Computed values

HSE06 + transition-state theory with a kT/h prefactor predicts that an N dangling bond (backed by two Si) near the interface of Si3N4 on the polar faces of GaN (2.4 Å into the amorphous Si3N4 from interface 2, the N face, (000-1), of GaN against Si3N4, total charge 0, reaction: N-H + H′2 → N-H′ + HH′) (remark: one path at one site in one model; an end point may not be fully relaxed; more than one step, with one saddle converged; not checked against measurements) has a log10 of the ZPE-corrected reverse rate constant in s⁻¹ at 125 °C of -0.7 and a log10 of the ZPE-corrected reverse rate constant in s⁻¹ at 400 °C of 5.1.
B3LYP-D4/C-PCM gives the intermediate in the aqueous cleavage of the Si-O bond of Si(OH)2-O in the ring Si(OH)2O(Si(OH)2O) (a cluster model of strained SiO2) by HF2⁻ (3 further explicit waters, etchant at 1 mol/L, associative path; at this point: adduct) a Si–O_LG distance (LG: leaving group) of 1.861 angstrom, a new-bond length d(Si–F) of 1.691 angstrom and a bond angle between the newly attached and departing groups of 174 deg.
harmonic transition-state theory on optB88-vdW//rev-vdW-DF2 gives the reaction AlH3(N(CH3)3)* → AlH3* + N(CH3)3* on Al/Sc-terminated Al3Sc(111) precovered with 10.3 Sc per nm² (1.16 nm² cell) (remark: the same calculation in rev-vdW-DF2 missed its lab check on clean surfaces' barriers; it may split as it lands; may be too fast, as any rise to the separated fragments isn't counted; further bonds break past the saddle) a log10 of the forward rate constant in s⁻¹ at 200 °C of 8.8, a log10 of the forward rate constant in s⁻¹ at 300 °C of 9.7 and a log10 of the forward rate constant in s⁻¹ at 400 °C of 10.4.
RPBE on rescaled r2SCAN geometries predicts that a free-standing 1.34 nm thick (110) film of molybdenum (space group No. 229) (6 monolayers, 300 K, transport along [1-1-1]) (remark: not checked against measurements) has a G_ball/W of 23.4 G₀/nm, an area-normalized ballistic conductance of 1.35 ×10¹⁵ S/m², a bulk-normalized ballistic conductance per area of 1.10 and a conductivity relative to bulk at the same constant relaxation time of 0.915.
LAK on r2SCAN geometries gives an O atom (bonded to 2 Ga and 1 Zn; 2.88 Å from the defect) at interstitial H (charge -1; as a hydroxyl; nearest metals Zn at 2.5 Å, In at 2.9 Å, Ga at 3.3 Å, Ga at 3.4 Å and Zn at 3.6 Å) in amorphous InGaZnO4 with a low mass density of 4.75 g cm⁻³ (remark: such values missed their lab check; a learned potential made the glass; it may ionize in a larger cell; metals trap two of the electrons, and in HSE06 such forms are almost never as stable as charge +1) a ¹⁷O QCC (C_Q) of 5.23 MHz.
scalar-relativistic r2SCAN predicts that an isolated pair of neutral Al and Ag atoms (lowest electronic state found, the interaction energy over the bare nuclei's repulsion) (remark: not checked against measurements) has a Coulomb screening function at an internuclear distance of 0.2 Å of 0.249, a Coulomb screening function at an internuclear distance of 0.25 Å of 0.191, a Coulomb screening function at an internuclear distance of 0.3 Å of 0.151, a Coulomb screening function at an internuclear distance of 0.35 Å of 0.123, a Coulomb screening function at an internuclear distance of 0.4 Å of 0.100 and a Coulomb screening function at an internuclear distance of 0.45 Å of 0.0808.
r2SCAN+rVV10 predicts that the etch step (*O)2(*SiCl)SiCl + HCl(g) → (*O)2SiCl2 + *SiHCl (HCl breaking the Si-Si dimer bond; O inserted in two of its back bonds) on Si(100) 2×1 with both atoms of every dimer bearing one Cl (surface area of 1.18 nm² per cell) (remark: not checked against measurements) has an adsorption energy E_ads prior to reaction, with negative values for exothermic adsorption of -0.14 eV and a reaction energy with the separated reactants as the zero of energy of -0.73 eV.
DD-PBE0 on HSE06 geometries gives a defect pair of aluminum on the silicon site and copper at an interstitial site in quartz (silica) (space group No. 154) (spin-1/2 center with charge +1 and roughly C1 symmetry) a total aluminum spin population of 0.00 electrons, a total copper spin population of 0.84 electrons, a total oxygen spin population of 0.16 electrons and a total silicon spin population of 0.00 electrons.